| Compound | Space group | Functional | Mean electron effective mass [m_e] |
|---|---|---|---|
| orthorhombic Bi₂S₂IBr | Pmm2 | r2SCAN+rVV10 | 0.22 |